According to PBE, Sn$_{2}$Zn$_{2}$Ti$_{2}$Zr in Fmmm (on the lattice of ZrTi2Cd2Sn2) has a calculated band gap of 0.0 eV.
At the PBEsol level, Pb2TiSnO6 in I4mm shows a volume of 13 Å³/atom.
At the PBE level, RuMoN$_{2}$ in Cmc2$_{1}$ (-2% biaxial strain in the (001) plane) shows a lattice constant a of 5.576 Å, a lattice constant b of 9.560 Å, a lattice constant c of 5.899 Å, a density of 9.507 g/cm³, a mean distance to the nearest neighbour of 2.046 Å and a shortest distance from Mo to its first shell of neighbours of 2.058 Å.
At the PBEsol level, PdPtFe$_{2}$ in Pmmm shows a density of states within about 0.2 eV of the Fermi level of 0.691 states/eV per atom, a spin polarisation near the Fermi level of -49.48 % and a largest spin moment on one atom of 2.969 μB.
According to r2SCAN, In$_{2}$Ca in Fd-3m has a lowest optical phonon at the zone centre (negative if imaginary) of 39.72 cm⁻¹.
According to r2SCAN, Y$_{2}$La$_{4}$O$_{9}$ in C2/m (+1.6% biaxial strain in the (001) plane) has a calculated smallest direct gap of 4.409 eV.
At the PBEsol0 level, ordered Sn$_{0.5}$Si$_{0.5}$C in P3m1 (-1.5% biaxial strain in the (0001) plane) shows a calculated smallest direct gap of 4.678 eV.
According to PBEsol, VLaLiAs$_{2}$ in Pmmm (+2.4% biaxial strain in the (100) plane) has a volume of 20 Å³/atom.